Within r2SCAN+rVV10, BaLaGaSe4 (P21/m) is found to have a calculated band gap of 1.56 eV.
Ti2Cr4Si5 (titanium chromium silicide) (Ibam) was studied in DFT-r2SCAN, where its calculated band gap equals 0.00 eV.
LaAlS3 (lanthanum aluminum sulfide) (P21/c) was studied in DFT-HSE06, where its calculated band gap equals 2.58 eV.
Ag2CuFeO4 (silver copper iron oxide) (P2/m) was studied in DFT-HSE06, where its calculated band gap equals 1.31 eV.